Q: What does r2SCAN+U give for orthorhombic Ba<sub>3</sub>FeO<sub>5</sub> (space group Pnma)?
A: The modulus of rigidity (G) is 29 GPa and the elastic modulus is 76 GPa.

Task: estimate the r2SCAN+U result for triclinic Sr<sub>2</sub>Cu<sub>2</sub>VF<sub>12</sub> (space group P-1).
Answer: modulus of rigidity (G) 18 GPa and elastic modulus 48 GPa

Task: estimate the r²SCAN result for tetragonal ScTi<sub>2</sub>Al<sub>5</sub> (space group I4/mmm).
Answer: modulus of rigidity (G) 81 GPa and elastic modulus 193 GPa

Q: What does r²SCAN give for cubic ZrCuIn (space group F-43m)?
A: The modulus of rigidity (G) is 64 GPa and the elastic modulus is 161 GPa.

Q: What does r²SCAN give for tetragonal Ni<sub>5</sub>GeAs (space group P4/mmm)?
A: The modulus of rigidity (G) is 65 GPa and the elastic modulus is 175 GPa.

Q: What does r²SCAN give for orthorhombic Hf<sub>4</sub>BN<sub>2</sub> (space group Cmcm)?
A: The modulus of rigidity (G) is 130 GPa and the elastic modulus is 326 GPa.

Task: estimate the r2SCAN+rVV10 result for tetragonal SrPdGe<sub>3</sub> (space group I4mm).
Answer: modulus of rigidity (G) 33 GPa and elastic modulus 87 GPa

Q: What does r²SCAN give for cubic Nd<sub>2</sub>Pt<sub>2</sub>O<sub>7</sub> (space group Fd-3m)?
A: The modulus of rigidity (G) is 88.9 GPa and the elastic modulus is 233 GPa.

Task: estimate the r²SCAN result for orthorhombic HfNb<sub>2</sub>B<sub>4</sub> (space group Immm).
Answer: modulus of rigidity (G) 225 GPa and elastic modulus 527 GPa

Task: estimate the r²SCAN result for orthorhombic perovskite ScAlO<sub>3</sub>.
Answer: modulus of rigidity (G) 132 GPa and elastic modulus 331 GPa
As measured, it has a shear modulus of 140 GPa (perovskite, isotropic aggregate value).

Task: estimate the r²SCAN result for hexagonal Mg<sub>3</sub>BN<sub>3</sub>.
Answer: modulus of rigidity (G) 41 GPa and elastic modulus 110 GPa

Q: What does r2SCAN+U give for LiV4O10 (space group P1)?
A: The modulus of rigidity (G) is 20 GPa and the elastic modulus is 48 GPa.

Task: estimate the r²SCAN result for orthorhombic Ti<sub>2</sub>Pd<sub>2</sub>Au (space group Cmcm).
Answer: modulus of rigidity (G) 57.2 GPa and elastic modulus 154 GPa

Q: What does r²SCAN give for Ti5Ge2Sb2 (space group Cmce)?
A: The modulus of rigidity (G) is 51 GPa and the elastic modulus is 133 GPa.

Task: estimate the PBEsol result for rhombohedral CaTaN<sub>2</sub> (space group R-3m).
Answer: modulus of rigidity (G) 157 GPa and elastic modulus 379 GPa

Q: What does r²SCAN give for La2Os (space group Pnma)?
A: The modulus of rigidity (G) is 20 GPa and the elastic modulus is 54.4 GPa.